HfN (hafnium mononitride) (Fm-3m), Cl bound to the Hf vacancy, Cl next to 6 N and 4 Hf, including the vacancy's formation, Cl taken from HCl with release of H2, removed Hf referred to the pure element / DFT (r2SCAN) (remark: not checked against measurements) / solution energy (without zero-point energy): 5.73 eV / solution energy (with zero-point energy): 5.73 eV
Ni3Si (trinickel silicide) (Pm-3m), Re_Si / DFT (r2SCAN) (remark: not checked against measurements) / solution energy (against bulk Re and bulk Si): 2.38 eV